According to HSE06, cubic Ir$_{3}$RhZn$_{2}$S$_{8}$ in P$\bar{4}$3m, No. 215 has a calculated least direct gap of 1.95 eV and a calculated band gap with spin-orbit coupling of 1.90 eV. At the r²SCAN+rVV10 level, monoclinic PtCuSe$_{2}$ in C2/m, No. 12 shows a density of 8.71 g/cm³, an energy above competing phases of 173 meV/atom and a cohesive energy of 4.08 eV/atom. At the r2SCAN level, tetragonal CoMnGe$_{4}$ in I4/m, No. 87 shows a magnetic moment of 0.15 μB per atom. According to r2SCAN, rhombohedral ZrAl$_{2}$NiN$_{4}$ in R3m, No. 160 (remark: the magnetic order is undecided) has a largest atomic moment of 1.48 μB, a magnetisation of 0.27 T and a lead of parallel spins over the best other order of 0.0 meV per magnetic atom. According to r2SCAN, ZrNi4Ag in F-43m has a formation energy of -0.32 eV per atom. According to r2SCAN, Ca3N2 in C2/m has a density of 2.48 g/cm³, a cohesive energy of 4.00 eV/atom and a states at Fermi level of 0.046 per eV per atom. In experiments on Ca3N2 (Ia-3), the density is 2.6 g/cm³ (298 K). According to r²SCAN+U, rhombohedral Ni$_{3}$AgNaO$_{8}$ in R$\bar{3}$m, No. 166 has a shear modulus of 37 GPa and a Young's modulus of 93 GPa. At the spin-polarised G0W0 from HSE06 level, Fe3MoO6 in R3 shows a margin from the conduction edge up to the lowest empty d level by G0W0 from HSE06 of 0.00 eV.